Task: estimate the GGA-PBE result for the point defect Ge_{Sb} (next to 3 Ga and 1 In) in InGa2PSb2 (P3m1, No. 156) (substitution level 1/8).
Answer: a 4.260 Å, lattice parameter c 10.75 Å, average distance from the impurity site to the 4 nearest atoms 2.507 Å and atomic volume change ΔΩ/Ω0 -2.734 %

Task: estimate the SevenNet-0 (machine-learned potential) result for a neutral Cu-on-Al antisite in Ru2CoCuAl8 (P4/mmm) (24-atom cell, from the pure elements).
Answer: energy of formation 0.73 eV

Q: What does r²SCAN give for the point defect B_{C} in a sheet of C (+2% in-plane biaxial strain, 12.5% B doping) (remark: doubtful)?
A: The E_vac − EF is 5.58 eV.

Task: estimate the r2SCAN+rVV10 result for the (010) face of InScAl2O6 (P21/c, No. 14) (7.7 Å slab).
Answer: EA 3.85 eV

Task: estimate the GGA-PBEsol result for GeZrO4 (Cmmm).
Answer: computed lowest direct band-gap energy E_dir 1.345 eV

Task: estimate the r²SCAN result for the point defect Hf_{Zr} (site 4 of 4) in Zr2As3P (Pm, No. 6) (Hf doping level: 25%).
Answer: mean density of states in a window of roughly ±0.4 eV centred on EF 0.153 states/eV per atom

Task: estimate the GGA-PBE result for CdGeSn4S3Se3 (P2/m) (remark: doubtful: it includes the strain energy of another functional's geometry).
Answer: energy of mixing ΔE_mix (reference states: Cd2Sn4S3Se3 and Ge2Sn4S3Se3, both in space group P2/m) 3.241 meV atom⁻¹

Q: What does PET-OMat-S (machine-learned potential) give for Cu4SnN4 (P-43m)?
A: The heat of formation is 0.70 eV/atom.